[DFT (PBE)] TiVO4 (Cmcm): density of states N(E) averaged over approximately EF ± 0.4 eV = 0.440 states/eV per atom, spin polarization P close to the Fermi level = 57.04 %
[MS2] CaPd2As2 (I4/mmm): density of states N(E) averaged over approximately EF ± 0.4 eV = 0.401 states/eV per atom
[DFT (LDA)] AuNiSn, thin film exposing the (001) face, ≈12-Å-thick layer: density of states N(E) averaged over approximately EF ± 0.2 eV = 0.681 states/eV per atom
[DFT (PBE)] PbSnSTe (R3m), I substituting for Te, 1 in 7: a = 4.410 Å, length of lattice vector c = 21.67 Å, average distance from the dopant site to its 6 nearest neighbors = 3.398 Å, volume change per atom = 1.292 %
[DFT (PBE)] As2Sb2SeTe5 (Cm), neutral As interstitial, 30-atom cell, from the pure elements: energy of formation = 1.27 eV
[PBE+D3(BJ)] antimony tritelluride (Pnma), freestanding sheet, 2 layers thick: IP = 4.60 eV
[DFT (PBE)] ordered Mg0.5Zn0.5O(110) surface (P4/mmm), 10.7 Å thick layer: E_vac − E_CBM = 3.40 eV
[DFT (r2SCAN)] gamma-Y2Si2O7 (P21/c): enthalpy of formation = -3.55 eV per atom